DFT results

| Formula | Space group | Case | Theory | Result |
|---|---|---|---|---|
| magnesium zinc aluminum telluride Mg<sub>3</sub>Zn<sub>8</sub>AlTe<sub>12</sub> | P1 | - | HSEsol | computed E<sub>g</sub>^SOC 1.14 eV; crystal density 5.08 g/cm^3; E<sub>compound</sub> − E<sub>competing</sub> phases 56 meV atom⁻¹ |
| Hf-Ti-Hg compound Hf<sub>7</sub>Ti<sub>2</sub>Hg<sub>6</sub> | P-3c1 | - | r²SCAN | bulk modulus B 95 GPa |
| NaCa<sub>5</sub>Cr<sub>4</sub>Si<sub>5</sub>O<sub>20</sub>(AsO<sub>4</sub>) | I-4c2 | - | r2SCAN+U | bulk modulus B 152 GPa |
| GeNb<sub>2</sub>O<sub>6</sub> | Cc | N-on-O substitution (N<sub>O</sub>) | the study of a defect (r2SCAN, against HSE06's band edges, with one trapped carrier's self-interaction removed) | formation energy of the defect with the Fermi level at mid-gap, under growth conditions that favour it 2.00 eV |